Simulation summary

We ran hybrid DFT (HSE06) on Cd2HgTe3 [Imm2, orthorhombic] and found that its calculated E_gap is 0.94 eV.